Simulation summary

crystal, case, theory, remark, "log10 of the equilibrium fractional coverage by the intact molecule at 250 °C, ignoring reactions"
OH-terminated amorphous SiO₂ (4.1 OH nm⁻²), "(cyclopentadienyl)tris(dimethylamido)hafnium adsorbed on a full inhibitor layer of (dimethylamino)trimethylsilane (bound by SiMe3(NMe2) + H* → SiC3H9* + C2H7N; 2.8 per nm²), 1.45 nm² cell, gas at 10 Pa", transition-state theory on rev-vdW-DF2//r2SCAN+rVV10, not checked against measurements; one patch of a glass that a learned potential made; the slab has a lower form; with estimated vibrations, -11.0